Task: estimate the B3PW91 result for Ba₃Sr₃ZrO₈ (C2/m).
Answer: mixing enthalpy with respect to Fm3̄m Sr₆ZrO₈ and Fm3̄m Ba₆ZrO₈ 26.73 meV atom⁻¹